With AFQMC on cohesion (against r2SCAN), we obtain for Ti₂In₂O₇ (C2/m) a correction by AFQMC to the cohesive energy of -0.08 eV per atom.
With AFQMC on cohesion (against r2SCAN), we obtain for SrZrO3 (R-3) a correction by AFQMC to the cohesive energy of 0.05 eV per atom.
With AFQMC on cohesion (against r2SCAN), we obtain for rock-salt cadmium(II) oxide a correction by AFQMC to the cohesive energy of 0.01 eV per atom.
With AFQMC on cohesion (against r2SCAN+rVV10), we obtain for Cu₂AgAsS₄ (I-42m) a correction by AFQMC to the cohesive energy of -0.17 eV per atom.